First-principles data

* hydroxylated rutile SnO2(110), with 4.7 terminal OH and 4.7 bridging OH per nm², after adsorbing 3.1 HF per nm², reaction HF(g) → HF(surface, split or whole), surface unit cell of 1.29 nm²: rev-vdW-DF2//r²SCAN+rVV10 (remark: not checked against measurements; sensitive to the slab's thickness) coverage-averaged reaction energy, 0 → this coverage -0.92 eV, mean reaction energy between 1.6 nm⁻² and this coverage -0.97 eV
* Si(111) slab with H surface coverage of 15.6 atoms per square nanometre, built from the bare (2×2) surface with adatoms and rest atoms, reaction H(g) → H(surface), surface unit cell of 1.53 nm²: r²SCAN+rVV10 (remark: this method missed its lab check on metals; a rebuilt layer, which a real surface needn't reach) coverage-averaged reaction energy, 0 → this coverage -2.84 eV
* (2×1)-reconstructed Si0.5Ge0.5(100) surface with every dimer atom capped by a single H, after adsorbing 0.8 × 10¹⁴ O atoms/cm², reaction 1/2 O2(g) → O(surface), surface unit cell of 1.23 nm²: HSE06//r²SCAN+rVV10 (remark: r2SCAN+rVV10 missed its lab check on metals; a rebuilt layer, which a real surface needn't reach; one random arrangement of the alloy) coverage-averaged reaction energy, 0 → this coverage -3.41 eV
* Br-covered Al(110) at a coverage of 8.9 Br atoms/nm², starting from the clean surface, reaction Br(g) → Br(surface), surface unit cell of 0.90 nm²: rev-vdW-DF2//r²SCAN+rVV10 (remark: r2SCAN+rVV10 missed its lab check; a rebuilt layer, which a real surface needn't reach) coverage-averaged reaction energy, 0 → this coverage -3.14 eV
* initially clean monoclinic ZrO2(-111) with 3.0 × 10¹⁴ O atoms per cm² replaced, each by 2 Br atoms, reaction O(surface) + Br2(g) → 2 Br(surface) + 1/2 O2(g), surface unit cell of 1.33 nm²: r²SCAN+rVV10 (remark: not checked against measurements) coverage-averaged reaction energy, 0 → this coverage -0.48 eV
* initially clean rutile TiO2(110) with 3.5 O atoms per nm² each replaced by 2 Br atoms, reaction O(surface) + Br2(g) → 2 Br(surface) + 1/2 O2(g), surface unit cell of 1.15 nm²: HSE06//r²SCAN+rVV10 (remark: not checked against measurements; sensitive to the slab's thickness) coverage-averaged reaction energy, 0 → this coverage 1.14 eV
* TiN(111), with a full layer of O in the places of the next N, after adsorbing 6.5 F per nm², reaction 1/2 F2(g) → F(surface), surface unit cell of 0.93 nm²: rev-vdW-DF2//r²SCAN+rVV10 (remark: not checked against measurements; a rebuilt layer, which a real surface needn't reach) coverage-averaged reaction energy, 0 → this coverage -3.52 eV, mean reaction energy between 3.2 nm⁻² and this coverage -3.11 eV
* clean AlN(10-10) surface after uptake of 19.4 F atoms/nm², reaction HF(g) → F(surface) + 1/2 H2(g), surface unit cell of 0.93 nm²: rev-vdW-DF2//r²SCAN+rVV10 (remark: not checked against measurements; a rebuilt layer, which a real surface needn't reach) coverage-averaged reaction energy, 0 → this coverage -1.00 eV